- W(110)/a-Al$_{2}$O$_{3}$/W(110) MIM structure with 6.2 added oxygen atoms per nm², Al atom (bonded to 5 O at 1.82 to 2.02 Å; 4.6 Å into the amorphous Al2O3 from the electrode's outer plane) in a stack: PBEsol ΔSCF on r2SCAN geometries (remark: atoms' shifts narrowly missed their lab check; one small model of the interface; the stack has a lower, rebuilt form; the oxide's binding energies are probably too high) BE(Al 2p) from the Fermi level after calibration against a single measured line 75.90 eV
- amorphous Al2O3 between Mo(110) electrodes with 6.2 more O per nm², Al atom (bonded to 6 O at 1.87 to 2.09 Å; bonded to the added O; 3.3 Å into the amorphous Al2O3 from the electrode's outer plane) at interstitial O (3.5 Å into the amorphous Al2O3 from the electrode's outer plane) in a stack: LAK ΔSCF on r2SCAN geometries (remark: atoms' shifts narrowly missed their lab check; one small model of the interface; the stack has a lower, rebuilt form; includes a wider rearrangement of the stack; the oxide's binding energies are probably too high) BE(Al 2p) from the Fermi level after calibration against a single measured line 75.24 eV
- Al$_{2}$O$_{3}$ on GaAs(001) (Ga-term.), mean line of the regular Al atoms inside the amorphous Al2O3 in a stack: PBEsol ΔSCF on HSE06 geometries (remark: one small model of the interface) binding energy E$_{b}$ of aluminum 2p electrons from the top of the GaAs valence band, anchored to one experimental line 75.04 eV
- metal-insulator-metal structure with Pt(111) electrodes and an amorphous Al$_{2}$O$_{3}$ dielectric, Al atom (bonded to 6 O at 1.86 to 2.12 Å; 3.4 Å into the amorphous Al2O3 from the electrode's outer plane) in a stack: r2SCAN ΔSCF (remark: atoms' shifts narrowly missed their lab check; one small model of the interface; the oxide's binding energies are probably too high) BE(Al 2p) from the Fermi level after calibration against a single measured line 74.29 eV
- a-Al$_{2}$O$_{3}$/a-In$_{3}$GaZn$_{2}$O$_{8}$ stack, mean line of the regular Al atoms inside the amorphous Al2O3 in a stack: PBEsol ΔSCF on HSE06 geometries (remark: one small model of the interface) Al 2p binding energy relative to the valence band maximum of amorphous In$_{3}$GaZn$_{2}$O$_{8}$, calibrated to one measured peak 73.21 eV
- HfO$_{2}$/SiO$_{2}$ (Al-doped) on Si(001), Al atom (bonded to 4 O at 1.73 to 1.82 Å; 0.9 Å into the amorphous HfO2 from the SiO2/HfO2 interface nearest the channel's lower face) in a stack: HSE06 ΔSCF (remark: atoms' shifts narrowly missed their lab check; one small model of the interface) Al 2p BE (vs. Si VBM, calibrated to one measured peak) 75.70 eV
- a-Al$_{2}$O$_{3}$ between two TiN(001) contacts, Al atom (bonded to 5 O at 1.94 to 2.08 Å and 1 N at 2.04 Å; 2.3 Å into the amorphous Al2O3 from the electrode's outer plane) in a stack: LAK ΔSCF on r2SCAN geometries (remark: atoms' shifts narrowly missed their lab check; one small model of the interface; the stack has a lower, rebuilt form; the oxide's binding energies are probably too high) BE(Al 2p) from the Fermi level after calibration against a single measured line 76.31 eV
- Ti$_{3}$AlC(001)/m-HfO$_{2}$(001)/Ti$_{3}$AlC(001) stack, Al atom (bonded to 8 Ti at 2.79 to 3.01 Å and 1 Hf at 3.12 Å; in the electrode's outer plane) in a stack: LAK ΔSCF on r2SCAN geometries (remark: atoms' shifts narrowly missed their lab check; one small model of the interface; the stack's own moments are left out) BE(Al 2p) from the Fermi level after calibration against a single measured line 72.07 eV
- amorphous Al2O3 on β-Ga2O3(-201), mean line of the regular Al atoms inside the amorphous Al2O3 in a stack: HSE06 ΔSCF (remark: one small model of the interface; the glass has partly ordered) core-level Al 2p binding energy (from the valence band maximum of β-Ga2O3, calibrated to one measured line) 71.38 eV
- amorphous HfO2 and amorphous SiO2 between TiN(001) electrodes with 1.7 more O per nm², added Al atom (bonded to 1 O at 1.86 Å and 5 N at 2.02 to 2.10 Å; in the electrode's outer plane against the amorphous HfO2) at Al on Ti's site (in the electrode's outer plane against the amorphous HfO2) in a stack: PBEsol ΔSCF on r2SCAN geometries (remark: atoms' shifts narrowly missed their lab check; one small model of the interface; the oxide's binding energies are probably too high) BE(Al 2p) from the Fermi level after calibration against a single measured line 74.57 eV
- amorphous Al2O3 on amorphous InGaZn4O7, mean line of the regular Al atoms inside the amorphous Al2O3 in a stack: r2SCAN ΔSCF on HSE06 geometries (remark: one small model of the interface) Al 2p binding energy relative to the valence band maximum of amorphous InGaZn$_{4}$O$_{7}$, calibrated to one measured peak 72.86 eV
- a-HfO$_{2}$ between two TiN(001) contacts, added Al atom (bonded to 1 O at 1.86 Å and 4 N at 1.99 to 2.15 Å; 0.3 Å outside the electrode's outer plane) at Al on Ti's site (0.3 Å outside the electrode's outer plane) in a stack: LAK ΔSCF on r2SCAN geometries (remark: atoms' shifts narrowly missed their lab check; one small model of the interface; the stack has a lower, rebuilt form; the oxide's binding energies are probably too high) BE(Al 2p) from the Fermi level after calibration against a single measured line 74.93 eV
- metal-insulator-metal structure with Ru(0001) electrodes and an amorphous Al$_{2}$O$_{3}$ dielectric, Al atom (bonded to 3 O at 1.74 to 1.86 Å and 3 Ru at 2.60 to 2.73 Å; 2.1 Å into the amorphous Al2O3 from the electrode's outer plane) in a stack: r2SCAN ΔSCF (remark: atoms' shifts narrowly missed their lab check; one small model of the interface; the stack has a lower, rebuilt form; the oxide's binding energies are probably too high) BE(Al 2p) from the Fermi level after calibration against a single measured line 73.31 eV